formula & symmetry & case & theory & remark & result \\
\hline
BiNS$_{2}$Cl$_{6}$ & Immm & - & HSE06+D3 & - & D$_{calc}$ 2.951 g/cc; average nearest-neighbor distance ⟨d$_{NN}$⟩ 2.176 Å; length of lattice vector a 7.265 Å; lattice parameter b 8.091 Å; c lattice constant 9.568 Å; average Bi-site bond length (6 nearest neighbors) 2.478 Å \\
chromium hafnium carbide (Cr$_{2}$Hf$_{2}$C$_{3}$) & R3m & - & DFT-PBEsol & - & E$_{f}$ -0.4 eV atom⁻¹ \\
Sr2IrInO6 & C2/m & - & r2SCAN-L & - & net spin moment 0.2 μ_B/atom \\
titanium ruthenium tin germanide (Ti$_{4}$Ru$_{8}$SnGe$_{3}$) & Pm-3m & - & r2SCAN-L & - & V/N 14 Å³/atom \\
ordered Sn$_{0.125}$Si$_{0.875}$C & R3m & +2% biaxial strain in the (0001) plane & DFT-PBEsol & - & hole effective mass m$_{h}$* harmonically averaged over directions 0.625 m_0; E$_{strain}$ 13.94 meV/atom; average of the two in-plane principal stresses (tension taken as positive) 9.847 GPa \\
ordered NiAl$_{0.5}$In$_{0.5}$ & Pmma & - & DFT-HSE06 & - & V/N 15 Å³/atom \\
CaIn2PbCl6 & R3 & - & DFT-r2SCAN & - & effective mass of electrons 1.29 m_0 \\
TaPt2SSe5 & P3m1 & - & DFT (LDA) & - & E$_{f}$ -0.5 eV atom⁻¹ \\
copper zinc aluminum selenide (CuZnAlSe$_{3}$) & Cm & - & AM05 & - & effective mass of electrons 0.11 m_0 \\
intermetallic HfAu$_{8}$ & I4/mmm & - & MACE-MPA-0 (machine-learned potential) & - & Hill-averaged shear modulus G$_{H}$ 22.04 GPa; Hill Young's modulus E$_{H}$ 62.62 GPa; c$_{11}$ 158.6 GPa; c$_{12}$ 112.7 GPa; c$_{13}$ 123.0 GPa; c$_{33}$ 151.9 GPa \\
intermetallic TaTi$_{3}$V$_{6}$W$_{2}$ & R3m & - & SevenNet-l3i5 (machine-learned potential) & - & V/N 16 Å³/atom \\
intermetallic RuPd$_{3}$ & Pm-3m & - & rSCAN & - & mean density of states in a window of roughly ±0.2 eV centred on E$_{F}$ 1.475 states/eV per atom \\
yttrium gallium oxide (Y$_{3}$GaO$_{6}$) & Cmc2$_{1}$ & +1.6% uniaxial strain along [100] & DFT-HSE06 & doubtful & hole effective mass m$_{h}$* harmonically averaged over directions 1.785 m_0 \\
intermetallic Co$_{4}$Ni$_{3}$Ga & I4/mmm & +1% biaxial strain in the (001) plane, other dimensions held & DFT-PBEsol & - & net spin moment 0.9 μ_B/atom \\
intermetallic Sc$_{2}$HfZr$_{2}$Co$_{2}$ & P1 & - & DFT-r2SCAN & - & longest Zr bond length in the first coordination shell 2.793 Å \\
CH$_{8}$N$_{4}$O$_{4}$Se & P-1 & - & MACE-MPA-0+D3(BJ) (machine-learned potential) & - & E$_{f}$ -0.6 eV atom⁻¹ \\